When a Sn substitutional on In (Sn(In)) (7-fold site) in Au₅In₃ [Cmcm] (1 in every 12 substituted) is calculated with DFT (PBEsol), the substitution energy E_sub is 0.06 eV.
When a Si substitutional on Sn (Si(Sn)) in In₇Sn₂ [P-31m] (1 in every 6 substituted) is calculated with DFT (r2SCAN) (remark: doubtful), the substitution energy E_sub is 0.93 eV.